Calculated properties

Within r²SCAN-D4//ωB97X-D3(BJ), the gas-phase ion-pair formation e⁻ + acac → CH3CCHC(O)CH3⁺ + O⁻ + e⁻ (parent molecule: the neutral radical of the acetylacetonato ligand) (remark: not checked against measurements) is found to have a thermodynamic threshold (T = 0 K) of 11.41 eV.
Within r²SCAN+rVV10, an unsupported (110) nanosheet comprising 8 cationic layers of orthorhombic Pca21-ZrO2 (polar axis c, bare) (remark: not checked against measurements) is found to have a mean cation–O bond length for 2-coordinate O at the surface of 2.01 Å, an average net atomic charge (Bader) of surface oxygen with 2 cation neighbors of -1.26 e, a mean cation–O bond length for 3-coordinate O at the surface of 2.12 Å and an average net atomic charge (Bader) of surface oxygen with 3 cation neighbors of -1.32 e.
Within r2SCAN, an O atom (bonded to 1 In, 1 Ga and 2 Zn; to 1 In and 3 Zn without the defect; 1.83 Å from the defect) at an O vacancy (charge 0; the missing O was bonded to 1 In, 1 Ga and 1 Zn; nearest metals In at 1.7 Å, Zn at 2.0 Å, Ga at 2.1 Å, Zn at 2.8 Å and Ga at 3.1 Å) in amorphous InGaZnO4 cooled from the melt at 3 K/ps (remark: not checked against measurements; a learned potential made the glass; it may ionize in a larger cell; with the core hole its sign may differ) is found to have an initial-state chemical shift of the O 1s binding energy from its mean in the defect-free film of -0.24 eV and an O 1s binding energy shift in the initial-state approximation, relative to the same atom without the defect of -0.04 eV.
Within r²SCAN on r²SCAN+rVV10 geometries, a surface O atom (bonded to 2 Al; 4.9 Å below the adsorbate-free surface's top heavy atom) beside reacted CF2 (turned into CH2F2O (with H2O from the slab, with no bond to the surface)) on amorphous Al2O3 with 7.2 OH groups/nm² (coverage 0.90 per nm²) (remark: one small patch, and a learned potential made the glass; the surface is metastable, as it has a lower form; other products may be lower) is found to have an initial-state Bader charge of O (no core hole) of -1.63 e and a Bader charge of O with the core hole (hole charge included) of -0.91 e.
an isolated neutral Ni–Ge atom pair (lowest electronic state found, the interaction energy over the bare nuclei's repulsion) was studied in scalar-relativistic r²SCAN (remark: not checked against measurements), where its screening function at r = 2 Å equals -0.000429.
Within PBEsol, B-doped layered hexagonal GaN (8.33% of cation sites, layers held flat) (clamped to the wurtzite phase's (0001) plane at +3% biaxial strain, one quasi-random Ga44B4N48 cell) (remark: not checked against measurements) is found to have a ΔE vs. wurtzite film of 372.5 meV per formula unit.
the dissociative (e,2e) reaction of gas-phase TaHCl leading to neutral TaH and the Cl⁺ ion was studied in ωB97M-V//ωB97X-D3(BJ) (remark: not checked against measurements; includes a large, rough spin-orbit shift; a ground state's spin is unsure), where its thermodynamic threshold (T = 0 K) equals 17.70 eV.
The reaction HfI4 → HfI3* + I* on bare cubic TaN(100), distorted (1.54 nm² cell) was studied in r²SCAN+rVV10 (remark: not checked against measurements; a structure isn't fully relaxed; its electronic state is in doubt; the ideal slab's distortion is peculiar to this cell; the product is barely a minimum), where its ΔE, separated reactants → adsorbed products equals -3.86 eV.
Within ωB97M-V//ωB97X-D3(BJ), the vapor-phase conversion of SiF4 and SiH3N(CH3)2 into SiF3N(CH3)2 and SiH3F by exchange of ligands (remark: not checked against measurements) is found to have an enthalpy of the singlet transition state relative to the separated reactants at 298 K of 30.8 kJ/mol.
A Zn atom (neighbours O at 1.92, 1.93, 1.99 and 2.01 Å; nearest metal Zn at 2.94 Å) in amorphous In-Ga-Zn-O (In:Ga:Zn = 4:1:1) (defect-free, quenched sample 1) was studied in HSE06 ΔSCF on r²SCAN geometries (remark: not checked against measurements; a learned potential made the glass), where its Zn 2p BE shift vs. mean Zn BE of the defect-free film equals -0.18 eV.
wurtzite-structure AlN with an overall cation-site In fraction of 8.33% and the dopants filling adjacent cation layers along c in turn (stress-free, Al44In4N48 cell, uniform polarization reversal through the layered hexagonal structure) was studied in r2SCAN (remark: not checked against measurements), where its activation barrier for ferroelectric switching equals 282.8 meV per formula unit, its reaction energy of polarization switching, E_final − E_initial, without dopant rearrangement equals 0.0 meV per formula unit and its half of the polarisation reversal 2P_s along the c-axis equals 133.0 μC/cm².
A C atom (in C5H5; bonded to H and 2 C, and to W of the surface; C-C 1.47 to 1.49 Å, C-surface W 2.14 Å; one of 2 alike) of the adsorbed product of the step RuCp2 → Ru(C5H5)* + C5H5* on pristine tungsten (110) substrate (coverage 0.88 per nm²) was studied in RPBE ΔSCF on r²SCAN+rVV10 geometries (remark: its lab check passed, but had no case like this; the product may have lower forms), where its C 1s core-level binding energy (CLBE, Fermi-level reference, aligned to one measured peak) equals 283.68 eV.
Within rev-vdW-DF2, Ru(CO)4 on Al-terminated RuAl(100) with a preadsorbed C2H5 density of 3.7 × 10¹⁴ cm⁻² (1.07 nm² cell) (remark: it may split as it lands) is found to have a nearest surface Al distance from adsorbate Ru of 2.59 Å, a nearest surface Ru distance from adsorbate C of 2.03 Å, a nearest surface Al distance from adsorbate C of 2.15 Å, a nearest surface Al distance from adsorbate O of 1.88 Å, a longest Ru-C bond length in the adsorbate of 2.24 Å and a longest C-O bond length in the adsorbate of 1.32 Å.
Within HSE06-D3(BJ)//r²SCAN+rVV10, the reaction Br* + H* → HBr(g) (recombinative desorption) at an atom of a step's edge and a top atom bonded to it (Si-Br and C-H) on stepped 4H-SiC(000-1) surface with bilayer steps, H-terminated except at the reaction site (2.62 nm² cell) (remark: not checked against measurements) is found to have a ΔE_rxn (separated products) of 4.07 eV, a ΔE_rxn (adsorbed products, before desorption) of 3.60 eV and a ΔE_des of the gaseous product of 0.47 eV.
Within r2SCAN, amorphous gallium zinc oxide (2:1 Ga:Zn) with one O replaced by N (at an O site originally bonded to Ga at 1.94 Å, Zn at 1.97 Å, Zn at 1.98 Å, Ga at 2.13 Å, Fermi level at the conduction band minimum, against ½N2 and ½O2) (remark: a learned potential made the glass; not checked against measurements, and a related check on crystals missed; one site in one model) is found to have an E^f (q = +1) of 6.31 eV and an E^f (q = -1) of 3.07 eV.
The reaction N-H* + Ru(EtCp)(dmpd) → N-Ru(dmpd)* + EtCpH (Ru(EtCp)(dmpd) = (2,4-dimethylpentadienyl)(ethylcyclopentadienyl)ruthenium) at a full inhibitor layer of acetic acid (bound by AcOH + NH2* → C2H3O2* + NH3; 4.3 per nm²), less one molecule per cell, on amorphous Si3N4 with 4.3 NH2 and 4.3 NH per nm² (1.16 nm² cell, gas at 10 Pa) was studied in transition-state theory on ωB97M-V//r²SCAN+rVV10 (remark: not checked against measurements; a spectator ligand has slipped on or left its metal; its edge-sharing tetrahedra may be unusually reactive; one patch of a glass that a learned potential made; the slab has a lower form; with estimated vibrations), where its Ea(from adsorbed state, 250 °C) in the Arrhenius rate law equals 3.28 eV, its log10(k/s⁻¹) from the adsorbed state at 250 °C equals -19.2, its log10(k_rev/s⁻¹) at 250 °C equals 9.8 and its base-10 logarithm of the reactive sticking coefficient, 250 °C equals -28.0.